Compound	Space group	Case	Method	Remark	Result
monoclinic IGZO	P2/m, monoclinic	Li_Zn-v_O, Ga and Zn ordered in rows, charge 0, spin 1/2, on the O site with 3 In and 1 Zn at a mean 2.12 Å, about Cs symmetry, nucleus: Zn with 4 O at 1.97 to 2.03 Å, 4.85 Å from the atom with the most spin	DD-PBE0 on HSE06 geometries	this charge is never the stable one; the isotropic part lacks core polarization	⁶⁷Zn isotropic hyperfine interaction A_iso 9.70 MHz; b(⁶⁷Zn) (hyperfine convention A∥ = a + 2b) 0.36 MHz
methylated amorphous SiO2 with 2.8 Si-CH3/nm² and 1.4 OH/nm² (model of SiOCH)	-	reaction C2H3O2* + H2O → AcOH + OH* at a full inhibitor layer of acetic acid (bound by AcOH + OH* → C2H3O2* + H2O; 0.7 per nm²), lateral cell area 1.45 nm², under 10 Pa of gas	transition-state theory on ωB97M-V//r²SCAN+rVV10	r2SCAN+rVV10 missed its lab check on layers' densities and losses; one patch of a glass that a learned potential made; the slab may have a lower form	lg(r_net / s⁻¹) per site, competing pathways excluded, T = 150 °C -1.9; lg(r_net / s⁻¹) per site, competing pathways excluded, T = 250 °C -1.6; lg(r_net / s⁻¹) per site, competing pathways excluded, T = 350 °C -1.4; lg(r_net / s⁻¹) per site, competing pathways excluded, T = 450 °C -1.3